Calculated properties

LAK with a full core hole on r2SCAN geometries gives an O atom (of a hydroxyl; neighbours Zn at 1.98 Å (which has 5 O), Zn at 2.05 Å (4 O), In at 2.33 Å (6 O); H at 1.002 Å; 1.0 Å from the defect) at interstitial H (charge +1; as a hydroxyl; nearest metals Zn at 2.2 Å, Zn at 2.4 Å, Zn at 2.5 Å, Ga at 2.5 Å and In at 2.7 Å) in amorphous oxide with a metal composition of In:Ga:Zn = 1:1:2 (broadening width 1 eV, energies corrected to reproduce the experimental peak in ZnO) (remark: not checked against measurements; a learned potential made the glass) an absolute height of the 1st of 2 peaks in the oxygen K-edge absorption spectrum of 1.04 Mb and a σ$_{abs}$ at O K-edge peak 2 of 2 of 1.28 Mb.
LAK with a full core hole on r2SCAN geometries gives an O atom (neighbours Ga at 1.85 Å (which has 4 O), In at 2.06 Å (4 O), Zn at 2.06 Å (4 O); 3.37 Å from the defect) at an O vacancy (charge +2; the missing O was bonded to 1 In, 1 Ga and 1 Zn; nearest metals Ga at 2.0 Å, Zn at 2.3 Å, In at 2.8 Å, Ga at 3.1 Å and Zn at 3.1 Å) in amorphous oxide with a metal composition of In:Ga:Zn = 1:4:1 (broadening width 1 eV, energies corrected to reproduce the experimental peak in ZnO) (remark: not checked against measurements; a learned potential made the glass; includes a lasting rearrangement of the glass) an absolute height of the 1st of 3 peaks in the oxygen K-edge absorption spectrum of 1.09 Mb, a σ$_{abs}$ at O K-edge peak 2 of 3 of 0.75 Mb and an O K-edge NEXAFS cross section at the 3rd of 3 maxima of 0.48 Mb.
LAK with a full core hole on r2SCAN geometries predicts that an O atom (neighbours Zn at 2.01 Å (which has 4 O), Zn at 2.06 Å (4 O), In at 2.21 Å (5 O), In at 2.22 Å (5 O)) in amorphous InGaZnO4 (cooled at 270 K/ps) (defect-free, quenched sample 8, 1 eV broadening, energy scale calibrated to ZnO's measured peak) (remark: not checked against measurements; a learned potential made the glass) has an absolute height of the 1st of 3 peaks in the oxygen K-edge absorption spectrum of 1.36 Mb, a σ$_{abs}$ at O K-edge peak 2 of 3 of 0.56 Mb and an O K-edge NEXAFS cross section at the 3rd of 3 maxima of 0.47 Mb.
LAK with a full core hole on r2SCAN geometries gives an O atom (neighbours Zn at 1.92 Å (which has 4 O), Zn at 1.94 Å (4 O), Zn at 1.97 Å (5 O), Zn at 1.98 Å (4 O)) in amorphous In-Ga-Zn oxide (In:Ga:Zn = 2:1:3) (defect-free, quenched sample 7, 1 eV broadening, energy scale calibrated to ZnO's measured peak) (remark: not checked against measurements; a learned potential made the glass) an absolute height of the 1st of 3 peaks in the oxygen K-edge absorption spectrum of 0.70 Mb, a σ$_{abs}$ at O K-edge peak 2 of 3 of 0.92 Mb and an O K-edge NEXAFS cross section at the 3rd of 3 maxima of 0.82 Mb.